rev-vdW-DF2 predicts that SbInSe2Te [No. 8] (remark: doubtful: it includes the strain energy of another functional's geometry) has an E_form of -0.31 eV atom⁻¹. HSE06 predicts that AlKTe2 [No. 140] has a theoretical band-gap energy of 2.47 eV. PBEsol gives Ca2AuIn [P4/mmm] an average volume per atom of 25.1 Å3/atom. PBEsol gives Ta2Mg4O9 [No. 176] an E_form of -2.82 eV atom⁻¹. PET-OMat-S (machine-learned potential) predicts that Cs2KRbPt2C4 [Cm] (-2% biaxial strain in the (010) plane) (remark: without LO-TO splitting) has a maximum zone-center phonon frequency (no LO-TO splitting) of 1867 cm^-1. PBEsol gives TiPdGe [Pnma] an electronic density of states near the Fermi level (within about 0.4 eV) of 0.470 states/eV per atom, an isotropic shear modulus μ (Hill approximation) of 78.03 GPa, an isotropic Young's modulus in the Voigt–Reuss–Hill (VRH) scheme of 202.9 GPa, a Poisson's ratio (Voigt–Reuss–Hill average) of 0.300, a longitudinal wave speed c_L in a polycrystal of 5.749 km s⁻¹ and a S-wave velocity of the polycrystalline material of 3.070 km s⁻¹. r²SCAN gives SnNa2MgSSe3 [No. 8] (remark: without LO-TO splitting) a maximum zone-center phonon frequency (no LO-TO splitting) of 326 cm^-1. r²SCAN gives Ir6SnPb5 [R32] an E_form of 0.12 eV atom⁻¹. PBEsol predicts that VK3O4 [No. 121] (+2% biaxial (001) strain at constant perpendicular cell length) has a theoretical minimum direct band gap of 3.694 eV. PET-MAD-S 1.6 (machine-learned potential) gives rock-salt TiN [No. 225] (ε_biax = +2% in the (111) plane) a wavenumber of the lowest-lying optical phonon at the Brillouin zone centre (negative if imaginary) of 511.2 cm^-1. PBEsol predicts that InHfMg2 [No. 12] has an average volume per atom of 20.6 Å3/atom. MACE-MPA-0 (machine-learned potential) predicts that Pb2TlKBr6 [No. 146] has a B_0 of 18 GPa.